Simulation summary

According to r²SCAN+rVV10, K3GaSb2 [Ibam] has a mean Bader basin volume (K) of 26.3 Å³, a mean Bader basin volume (Ga) of 20.3 Å³ and a mean Bader basin volume (Sb) of 60.5 Å³.
According to r²SCAN, Rb3CeAc3O8 [R-3m] has a mean Bader charge (Rb) of 0.82 e, a mean Bader charge (Ce) of 2.27 e, a mean Bader charge (Ac) of 2.19 e and a mean Bader charge (O) of -1.41 e.
At the r²SCAN level, PuTcPH2 [Cmcm] shows a magnetisation of 0.95 T and a spin polarisation at Fermi level of 55 %.
According to r²SCAN, Ce3Pb4Sn3 [Cmmm] has a volume of 29.0 Å³/atom.
At the r²SCAN level, Y3Cu4Ge2Si2 [Immm] shows a bulk modulus of 111 GPa.
According to r²SCAN, LaTiB4 [P6/mmm] has a quadrupole coupling size (Ti) of 10.2 MHz, a highest NQR line (Ti) of 2.18 MHz, a field gradient Vzz (B) of 0.52 ×10²¹ V/m², a field gradient's asymmetry (B) of 0.00, a quadrupole coupling size (B) of 0.508 MHz and a highest NQR line (B) of 0.254 MHz.
At the HSE level, aluminum vanadate [C2/m] shows a calculated least direct gap of 3.93 eV and a calculated band gap with spin-orbit coupling of 3.87 eV.
According to r²SCAN+rVV10, La4PtTeSe2 [P2/m] has a mean Bader basin volume (La) of 23.4 Å³, a mean Bader basin volume (Pt) of 36.5 Å³, a mean Bader basin volume (Te) of 39.6 Å³ and a mean Bader basin volume (Se) of 33.8 Å³.
According to r²SCAN, Ti4ZnSn [Pmmn] has a mean Bader basin volume (Ti) of 14.1 Å³, a mean Bader basin volume (Zn) of 20.1 Å³ and a mean Bader basin volume (Sn) of 27.3 Å³.
According to r²SCAN, DyMnGa [P-62m] has an electrons per atom (filled shells, Dy 5d) of 2.2, a band centre from the Fermi level (filled shells, Dy 5d) of -1.97 eV, an electrons per atom (filled shells, Mn 3d) of 5.4, a band centre from the Fermi level (filled shells, Mn 3d) of -3.37 eV, an electrons per atom (filled shells, Ga 4s) of 1.2 and a band centre from the Fermi level (filled shells, Ga 4s) of -6.48 eV.
At the r²SCAN level, Sr2CuTaO6 [Fm-3m] shows a highest NQR line (O) of 1.20 MHz.
According to r²SCAN+rVV10, RbK2Bi [P-6m2] has a formation energy of -0.50 eV/atom.
According to r²SCAN, VRh2Pt [P4/mmm] has a log moment slope with log volume of 4.93 and a hydrostatic bulk modulus of 266 GPa.
According to r²SCAN+U, RbNiPdF6 [C2] has a mean electron effective mass of 27.00 m_e.
According to r²SCAN, Mg3Ta2Al18 [Fd-3m] has an electrons per atom (filled shells, Ta 5d) of 4.7, a band centre from the Fermi level (filled shells, Ta 5d) of -2.74 eV, an electrons per atom (filled shells, Al 3p) of 2.2 and a band centre from the Fermi level (filled shells, Al 3p) of -4.01 eV.
At the r²SCAN level, La8PdAg2 [C2/m] shows a formation energy of -0.24 eV/atom.
According to r²SCAN, Sc4RuRh2Sn [R-3m] has a permittivity at 633 nm (ε1) of 0.26 and a permittivity at 633 nm (ε2) of 9.6.
At the r²SCAN level, Sr2CoRuO6 [C2/m] shows a Curie Weiss temperature of -105 K.
According to r²SCAN, CaCu2In3 [Cmcm] has an interband ε2 (3 eV) of 13 and an interband ε2 (5 eV) of 5.2.
At the r²SCAN level, cesium difluorophosphate [Pnma] shows an electrons per atom (filled shells, F 2p) of 5.5 and a band centre from the valence band top (filled shells, F 2p) of -4.94 eV.
At the r²SCAN level, Ti2FeGa2 [I41/amd] (remark: metallic, and in good metals electrons carry most of the heat) shows a bulk over shear modulus of 1.34, a longitudinal sound speed of 5.94 km/s, a transverse sound speed of 3.63 km/s, a mean sound speed of 4.01 km/s, a Debye temperature of 482 K and a minimum lattice thermal conductivity of 1.2 W/(m K).
At the r²SCAN level, DyFeGe2 [P21/m] shows an electrons per atom (filled shells, Dy 5d) of 2.2, a band centre from the Fermi level (filled shells, Dy 5d) of -2.72 eV, an electrons per atom (filled shells, Fe 3d) of 7.0, a band centre from the Fermi level (filled shells, Fe 3d) of -2.12 eV, an electrons per atom (filled shells, Ge 4s) of 1.4 and a band centre from the Fermi level (filled shells, Ge 4s) of -9.19 eV.
According to r²SCAN, Sr2Cu2Si [C2/c] has a unscreened plasma energy of free electrons of 1.93 eV, a least unscreened plasma energy over polarisations of 1.41 eV, a lowest plasmon of 11.37 eV, a plasmonic quality −ε1/ε2 at 633 nm of 0.25, a sunlight absorbed by an opaque piece of 44 % and a daylight through a 10 nm film of 35 %.
According to r²SCAN, Mg5Pd6Al [Immm] has a field gradient Vzz (Al) of 0.26 ×10²¹ V/m², a field gradient's asymmetry (Al) of 0.81, a quadrupole coupling size (Al) of 0.909 MHz and a highest NQR line (Al) of 0.248 MHz.
According to r²SCAN, La2GaSi2 [C2/m] has a formation energy of -0.77 eV/atom.
At the r²SCAN level, ZrTi2Si [Cmcm] shows a volume of 17.8 Å³/atom.
According to r²SCAN+U, Cs2MgMnF6 [R3m] has a formation energy of -3.27 eV/atom.
At the r²SCAN+U+rVV10 level, CuMn2O6 [P-31m] shows a bulk over shear modulus of 1.89, a longitudinal sound speed of 5.14 km/s, a transverse sound speed of 2.86 km/s, a mean sound speed of 3.19 km/s, a Debye temperature of 436 K and a minimum lattice thermal conductivity of 1.3 W/(m K).
According to r²SCAN+U shifted to the HSE06 gap, Ba2FeInO5 [Cmc21] has a refractive index at 589 nm (along a) of 2.07, a refractive index at 589 nm (along b) of 2.03 and a refractive index at 589 nm (along c) of 2.02.
According to r²SCAN, NiRh5Ga6 [C2/m] has a states at the Fermi level per eV per atom of its element (Ni 3d) of 0.38, a states at the Fermi level per eV per atom of its element (Rh 4d) of 0.35, a states at the Fermi level per eV per atom of its element (Ga 4s) of 0.048 and a states at the Fermi level per eV per atom of its element (Ga 4p) of 0.14.
At the r²SCAN level, NbCoRhPt [Pmmm] shows a states at the Fermi level of 0.31 per eV per atom.
According to r²SCAN+rVV10, K4P2S6 [P21/c] has an elastic constant (C46) of 0.9 GPa.